First-principles data

PBEsol gives AlCuNiHf (P-3m1) an average volume per atom of 14.4 Å³ per atom.

PET-MAD-S 1.6 (machine-learned potential) predicts that BaAlSnH (P3m1) has an average volume per atom of 24.3 Å³ per atom.

PET-OMat-S (machine-learned potential) gives GaTi2Sc2Ge (P4mm) ((1+1) SL) a G_VRH of 44.48 GPa, a VRH Young's modulus of 114.0 GPa, a highest Γ-point phonon frequency of the simulation cell of 279.7 1/cm, a ν (Hill average) of 0.282, a longitudinal acoustic velocity (polycrystalline average) of 5.530 km s⁻¹ and a shear sound speed (polycrystalline) of 3.047 km s⁻¹.

PBEsol predicts that ZrTiTe2 (P-6m2) (3 + 3 superlattice) has a 589 nm reflectivity of 46.24 %, an index of refraction n for 589 nm light of 3.647, a k at 589 nm of 2.354, an index of refraction n for 193 nm light of 1.814 and a k at 193 nm of 2.358.